[PBE0-D3(BJ)//ωB97X-D3(BJ)] gas-phase dissociative electron attachment e⁻ + Ni(OH)(acac) → Ni(OH)⁻ + acac, acac: acetylacetonato (remark: not checked against measurements; a ground state's spin is unsure): Eth (thermochemical, 0 K) = 3.10 eV
[B2GP-PLYP-D3(BJ)//ωB97X-D3(BJ)] dissociative attachment process e + RuFCl3 → F + RuCl3⁻ in the gas phase (remark: not checked against measurements; a ground state's spin is unsure): Eth (thermochemical, 0 K) = -0.37 eV
[r²SCAN] amorphous In-Ga-O with In:Ga = 3:1, O atom (bonded to 3 In and 1 Ga at 1.95 to 2.30 Å), non-defective cell, melt-quench realization 4 (remark: such values missed their lab check; a learned potential made the glass): ¹⁷O quadrupole coupling C_Q (eQV_zz/h) = -2.19 MHz, EFG asymmetry parameter η = 0.86
[LAK] CsCl-type BePd (remark: not checked against measurements; the lattice has imaginary phonons at 295 K in one or more functionals): ballistic conductance per unit area across the (001) plane = 0.934 ×10¹⁵ S/m², ballistic conductance per unit area across the (110) plane = 0.920 ×10¹⁵ S/m², ballistic conductance per unit area across the (111) plane = 0.954 ×10¹⁵ S/m², direction-averaged specific Sharvin conductance = 0.937 ×10¹⁵ S/m²
[ωB97X-D3(BJ)] homogeneous gas reaction in which MoOCl3 and AlI3 swap ligands to yield MoOCl2I and AlClI2: first reactant's reacting Mo–Cl bond length = 2.24 Å, Mo–Cl Mayer bond order in the first reactant (reacting bond) = 1.09, Hirshfeld charge q_Mo in reactant 1 = 0.76 e, r(Al-I) for the reacting bond of reactant 2 = 2.43 Å, Mayer's bond order for the reacting aluminum-iodine bond in the second-listed reactant = 1.29, Hirshfeld (stockholder) charge of aluminum in the second reactant = 0.35 e
[r2SCAN-D4//ωB97X-D3(BJ)] unimolecular decomposition of AlH2(NiPr2)(g) to AlH(NiPr2)(g) and H(g) (remark: not checked against measurements): bond strength (BDE, 0 K) = 3.44 eV
[r2SCAN+rVV10] one Sc atom on free-standing monolayer 1H-WSe2 with one W vacancy, at the transition state for passing through: vertical displacement from the sheet midplane, upward positive = 2.43 Å, Sc Bader charge = 1.66 e, μ_Sc (Hirshfeld) = 0.08 Bohr magnetons, total magnetisation = 3 Bohr magnetons, minimum Sc–Se separation = 2.43 Å, sheet distortion energy (E_dist) = 0.97 eV
[scalar-relativistic PBE0] isolated Mg⁰–Cd⁰ atom pair, lowest state found, E(AB) − E(A) − E(B) (remark: not checked against measurements): interaction energy at a separation of 3 Å = 0.008 eV
[r2SCAN+rVV10] lone chromium adatom on suspended monolayer graphene with a subnanometre one-ring pore (six C atoms removed) whose 6 edge atoms are each capped by one hydrogen atom, landing site, 72 atoms in the sheet supercell: work function of the face carrying the atom = 4.01 eV
[ωB97M-V//PBE0-D3(BJ)] gaseous Ga(NH2): ground-state spin multiplicity, M = 2S + 1 = 1
[HSE06] polar orthorhombic Hf0.5Zr0.5O2 with Sn substituting for 12.5% of the cations, zero external stress, one Hf14Zr14Sn4O64 SQS supercell, one domain, index 1 for the long axis and 3 for the polar axis, pointing along P relative to fluorite (remark: not checked against measurements): e33 piezoelectric coefficient = -2.26 C m⁻², e31 piezoelectric coefficient = -3.71 C m⁻², e32 piezoelectric coefficient = -2.15 C m⁻², e15 piezoelectric coefficient = -0.57 C m⁻², e24 piezoelectric coefficient = 0.40 C m⁻²
[ωB97X-D3(BJ)] gaseous Mo(CO)4(NMe3), name: tetracarbonyl(trimethylamine)molybdenum: largest carbon–molybdenum–nitrogen bond angle = 167 deg
[r2SCAN+rVV10] Cr-substituted m-phase Hf0.5Zr0.5O2 (P21/c) with a Cr cation fraction of 18.8% and a compensating O-vacancy fraction of 4.69%, fully relaxed, single Hf13Zr13Cr6O61 SQS (remark: the atoms moved further after the cell was relaxed, which leaves some stress): mean static relative permittivity at constant strain = 18.3, smallest eigenvalue of the static εr tensor at zero strain change = 16.2, middle eigenvalue of the static dielectric tensor at fixed strain = 18.9, largest principal low-frequency dielectric constant, clamped (fixed strain) = 19.7
[r2SCAN+rVV10//rev-vdW-DF2] Rh(111) with adsorbed CH2C(CH)O (remark: the same calculation in rev-vdW-DF2 missed its lab check; the slab's lower magnetic state isn't used): formation energy relative to CH4(g), H2O(g) and H2(g) = 3.53 eV
[RPBE//rev-vdW-DF2] Al(CH3) overlayer on Pt(111), periodic surface cell of 1.29 square nanometres (remark: not checked against measurements): average formation energy per adsorbate at a coverage of 9.3 nm⁻², relative to bulk Al and gas-phase CH4 and H2 = -0.76 eV, average formation energy per adsorbate at a coverage of 10.1 nm⁻², relative to bulk Al and gas-phase CH4 and H2 = -0.56 eV
[transition-state theory on optB88-vdW//r2SCAN+rVV10] non-crystalline HfO2 with 6.7 surface OH groups per square nanometer, reaction OH* + aniline → NHPh* + H2O, A = 1.19 nm², P = 10 Pa (remark: r2SCAN+rVV10 missed its lab check on sticking probabilities; one patch of a glass that a learned potential made): log10 of the site-normalised net rate (s⁻¹) at 150 °C, parallel reactions not considered = -1.9, log10 of the site-normalised net rate (s⁻¹) at 250 °C, parallel reactions not considered = 0.3, log10 of the site-normalised net rate (s⁻¹) at 350 °C, parallel reactions not considered = 0.7, log10 of the site-normalised net rate (s⁻¹) at 450 °C, parallel reactions not considered = 0.9
[HISS] F-decorated Si dangling bond with one back bond each to Ge, O and Si near the interface of the HfO2/SiO2 stack with Si0.75Ge0.25(001) coherently strained to Si, 0.6 Å into Si0.75Ge0.25 from interface 1 (top (001) face of Si0.75Ge0.25, in contact with SiO2) (remark: one site in one model; the site was built around H, so may be tight; a lower structure may be missing; not checked against measurements): Eb(F) at constant q = 0 (vs. free F atom, Eb > 0 means bound) = 6.09 eV, binding energy of F in the p-type limit (EF at the Si0.75Ge0.25 VBM, free-atom reference, positive if bound) = 5.74 eV, E_bind(F) (isolated-atom reference, exothermic positive, EF at midgap of Si0.75Ge0.25) = 6.09 eV, F binding energy relative to the gas-phase atom (positive when bound, electron chemical potential at the Si0.75Ge0.25 CBM) = 6.09 eV
[optB88-vdW//rev-vdW-DF2] Ru(10-15) with adsorbed CCHCCCH(C)O (remark: the same calculation in rev-vdW-DF2 missed its lab check): formation energy relative to CH4(g), H2O(g) and H2(g) = 6.96 eV
[r2SCAN+rVV10] a shorted capacitor of polar (Pca21) Hf0.5Zr0.5O2 (111) between Pt(111) electrodes, 6 cation planes thick, ordered alloy, fcc Pt strained to fit the film, abrupt single-domain model, polarization counted from cubic fluorite, polarized from bottom to top, with one O vacancy just under cation plane 2 from the bottom (by its place in the cubic fluorite), on a site that is threefold in the bulk, one per 45 Å², neutral cell (remark: not checked against measurements; an electrode reconstructed; the defect is spread over several sites): uncorrected vacancy formation energy referenced to O2 at 0 K = 4.00 eV, Bader electron transfer from the defect to the bottom electrode atoms = 0.91, number of electrons donated by the defect to the top electrode's own atoms (Bader analysis) = 0.03
[LAK ΔSCF on r2SCAN geometries] a-SiO2 between two Mo(110) contacts (1.8 extra O/nm²), O atom (bonded to 1 Si at 1.65 Å and 3 Mo at 2.17 to 2.44 Å; 1.5 Å into the amorphous SiO2 from the electrode's outer plane) in a stack (remark: atoms' shifts narrowly missed their lab check; one small model of the interface; the stack has a lower, rebuilt form; the oxide's binding energies are probably too high): O 1s BE (vs. EF, calibrated to one measured line) = 531.60 eV
[rev-vdW-DF2] Zr(NEtMe)4 adsorbed on TiN(111), with a full layer of O in the places of the next N, and H on one O in three, coverage 0.62 per nm², reacted: ZrC12H35N4 (with H3 from the surface, on O) (remark: not checked against measurements; an idealized termination; other products may be lower): energy of reactive adsorption from the gas phase, negative for exothermic adsorption = -3.02 eV
[B2GP-PLYP-D3(BJ)//ωB97X-D3(BJ)] dissociative attachment process e + In(O)H → O + InH⁻ in the gas phase (remark: not checked against measurements): Eth (thermochemical, 0 K) = 3.19 eV
[HSE06-D3(BJ)//r2SCAN+rVV10] wz-CoO(0001) with 5.7 bridging OH nm⁻², as a model of the native oxide on cobalt, reaction O-H* + Ru(EtCp)2 → O-Ru(EtCp)* + EtCpH (Ru(EtCp)2 = bis(ethylcyclopentadienyl)ruthenium) at a full inhibitor layer of acetylacetone (enol) (bound by Hacac + OH* → C5H7O2* + H2O; 2.8 per nm²), less one molecule per cell,, 1.40 nm² periodic slab model (remark: not checked against measurements; other bonds change too): energy change of reaction from isolated reactants to adsorbed products = 1.80 eV, ΔE, separated reactants → separated products = 2.71 eV
[transition-state theory on r2SCAN+rVV10] clean molybdenum (110) surface, reaction Mo(NtBu)2(NMe2)2 → Mo(NtBu)2(NMe2)* + NMe2* (Mo(NtBu)2(NMe2)2 = bis(tert-butylimido)bis(dimethylamido)molybdenum) at a full inhibitor layer of butylphosphonic acid (bound by BuPO3H2 → PC4H10O3* + ½ H2; 5.9 per nm²), less one molecule per cell,, A = 1.54 nm², P = 10 Pa (remark: not checked against measurements; a surface atom is drawn up, over an unknown barrier; from a constrained structure, not a true saddle; its electronic state is in doubt; the inhibitors move aside, over an unknown barrier; the reference layer relaxed to a lower form; the top may be a constrained point on the way into the layer; with estimated vibrations): log10(A / s⁻¹) for the reaction from the adsorbed state at 250 °C = 9.5, log10 of the first-order rate constant for reaction of the adsorbed species, in s⁻¹, at 250 °C = -72.8
[ωB97X-D3(BJ)] homogeneous gas reaction in which WF6 and Zn(C2H5)2 swap ligands to yield W(C2H5)F5 and Zn(C2H5)F: molar activation entropy from infinitely separated reactants along the singlet reaction path at 1 bar and 298 K = -169.3 J/(mol K), zero-point energy correction to the activation enthalpy from separated reactants (singlet pathway) = 4.4 kJ mol⁻¹
[LAK on r2SCAN geometries] amorphous 2:1:2 indium-gallium-zinc oxide, O atom (bonded to 1 In, 1 Ga and 1 Zn at 1.81 to 2.15 Å), non-defective cell, melt-quench realization 3 (remark: such values missed their lab check; a learned potential made the glass): ¹⁷O quadrupole coupling C_Q (eQV_zz/h) = 4.75 MHz
[LDA] Y-doped polar orthorhombic HfO2 (Pca2₁) with Y on 6.25% of cation sites and charge-compensating vacancies on 1.56% of O sites, film orientation (001), -3% biaxial strain, Hf30Y2O63 simulation cell, one quasi-random structure (remark: not checked against measurements): mean static relative permittivity at constant strain = 19.9, out-of-plane static relative permittivity of the film, strain-clamped = 21.7, average high-frequency dielectric constant ε∞ = 5.12, long-axis (a) static dielectric constant, strain-clamped = 17.3, constant-strain static dielectric constant, b-axis component = 20.6, low-frequency dielectric constant along [001], the polar axis, at constant strain = 21.7
[a collision-limit estimate on ωB97M(2)//PBE0-D3(BJ)] gas-phase reaction ZrCl4(py) → ZrCl4 + pyridine, py: pyridine (remark: not checked against measurements): upper bound on log10(k∞/s⁻¹) at 200 °C = 7.0, upper bound on log10(k∞/s⁻¹) at 300 °C = 8.9, upper bound on log10(k∞/s⁻¹) at 400 °C = 10.2
[PBEsol on HSE06 geometries] diamond cubic silicon, Y in an interstitial position (Y(i)), charge +2, spin 1/2, about C3v symmetry, nucleus: Y with 10 Si at 2.55 to 2.87 Å, part of the defect and with the most spin (remark: hardly checked against measurements for such a metal; the orbital term is left out, and may be large; the isotropic part lacks core polarization): ⁸⁹Y isotropic hyperfine coupling constant = -0.03 MHz, ⁸⁹Y dipolar hyperfine coupling constant T (A∥ = A_iso + 2T) = -1.38 MHz
[r2SCAN ΔSCF] amorphous InGaZnO4 cooled from the melt at 270 K/ps, O atom (of a hydroxyl; neighbours Ga at 1.87 Å (which has 4 O), Zn at 2.09 Å (5 O), Ga at 2.29 Å (5 O); H at 0.980 Å; 0.98 Å from the defect) at interstitial H (charge -1; as a hydroxyl; nearest metals Ga at 2.3 Å, Ga at 2.3 Å, Zn at 2.4 Å, Zn at 2.5 Å and In at 3.2 Å) (remark: a learned potential made the glass; metals trap two of the electrons, and in HSE06 such forms are almost never as stable as charge +1; includes a lasting rearrangement of the glass; without the cell's charged background, about 0.2 eV higher per unit of positive charge): O 1s XPS binding energy shift vs. the mean over O atoms in the defect-free film = 1.67 eV
[r²SCAN] wurtzite-type GaN with lanthanum substituted on 8.33% of the cation sites, (0001) thin film under 0% biaxial strain, one quasirandom Ga44La4N48 supercell, monodomain state (remark: not checked against measurements): elastic stiffness C11 = 302 GPa, elastic stiffness C12 = 127 GPa, elastic stiffness C13 = 101 GPa, elastic stiffness C33 = 333 GPa, elastic stiffness C44 = 80 GPa
[r²SCAN] ordered Hf0.5Zr0.5O2 [No. 7], Cu-on-Hf substitution (CuHf), total magnetic moment 1 μB for q = -2 and 0 μB for q = -3 (remark: one vibration describes it poorly; such values missed their lab check): Huang–Rhys factor on the q = -2 potential energy surface, starting from the q = -3 structure = 53, effective phonon frequency ħΩ for charge state -2 in the -2/-3 configuration coordinate diagram = 23 meV, Huang–Rhys factor on the q = -3 potential energy surface, starting from the q = -2 structure = 40, effective phonon frequency ħΩ for charge state -3 in the -2/-3 configuration coordinate diagram = 17 meV